Calculated properties

Formula	Space group	Case	Functional	Remark	me* [m_0]
CsTaO3	Pm-3m	-	HSE06	-	0.42
hexagonal rubidium potassium sodium arsenide (RbKNaAs)	P6₃mc, #186	-	r2SCAN	-	0.14
monoclinic Ge₂TeS₃	C2, #5	-	PBEsol	-	0.53
rhombohedral lutetium aluminum hydride (LuAlH₆)	R3̄m, #166	at 6 gigapascals	PBEsol	doubtful	0.28
RbMgCuTe2	I-4m2	-	WC	-	0.16
hexagonal TiSiC₂	P6₃mc, #186	under uniaxial strain of +1.5% in the [112̄0] direction, other dimensions fixed	PBEsol	doubtful	0.67
rhombohedral Ca₂ZnSO₆	R3̄, #148	-	LDA	-	0.60
Ag2CuPS4	Aem2	-	PBEsol	-	0.19
rhombohedral lanthanum tin bismuth oxide (LaSn₂BiO₆)	R3̄, #148	under uniaxial strain of +1.5% in the [112̄0] direction, other dimensions fixed	PBEsol	-	0.93
cubic calcium titanium lead oxide (CaTiPb₂O₆)	F4̄3m, #216	cell parameters taken from SrTiPb₂O₆	HSE06	-	0.36
cubic ErOH	F4̄3m, #216	-	HSE06	doubtful	4.54
rhombohedral sodium rhodium sulfide (NaRhS₂)	R3̄m, #166	-	LDA	-	0.33
LuLiSSe	C2/m	-	PBEsol	-	0.58
monoclinic hafnium platinum tin sulfide (HfPtSnS₆)	Cm, #8	-	TM	-	1.13
BeZnSi2As4	I-42m	-	r2SCAN	-	0.17
rhombohedral Zn₂BiSbO₆	R3̄, #148	-	PBEsol	-	0.33
hexagonal SrNiO3	P63/mmc	+1.6% biaxial strain in the (11-20) plane	PBEsol	doubtful	1.27
triclinic C₁₈H₁₀Cl₂	P1̄, #2	-	rev-vdW-DF2	doubtful	4.51
cubic xenon	Fm3̄m, #225	at 4 gigapascals	r²SCAN+D3(BJ)	-	0.44
orthorhombic barium copper selenide (BaCu₂Se₂)	Pnma, #62	+3% (001) biaxial strain, out-of-plane dimension fixed	PBEsol	-	0.11
rhombohedral silver(I) cyanide	R3m, #160	(112̄0) biaxial strain, ε = +1%	mTASK	-	0.74
Fr2NiH4	I4/mmm	-	HLE17	-	0.61
triclinic GeSeTe	P1, #1	-	r²SCAN+D3(BJ)	-	0.41
trigonal sodium lithium vanadium sulfide (NaLiV₂S₄)	P3̄m1, #164	-	r²SCAN+D3(BJ)	-	0.89
Ba2La2O5	P21/c	-	PBEsol	doubtful	0.93
triclinic C₁₆H₈F₆O₆S₂	P1̄, #2	at 1 gigapascals	r²SCAN+rVV10	doubtful	2.82
orthorhombic zirconium trisulphide	Cmcm, #63	+1.5% uniaxial deformation along [001]	r²SCAN+D3(BJ)	-	0.83
tetragonal cesium copper phosphide (CsCu₂P)	I4₁/amd, #141	-	AK13	-	0.54
SnGeO4	Cm	-	PBEsol+U	-	0.19
tetragonal calcium wolframate	I4₁/a, #88	(100) biaxial strain, ε = +3%	PBEsol	-	2.99
monoclinic C₄H₄Cl₂HgN₂O	P2₁/c, #14	-	rVV10	doubtful: two programs disagree under rVV10	1.51
InSc2Al4N7	R3m	-2% biaxial strain in the (0001) plane	r2SCAN	-	0.48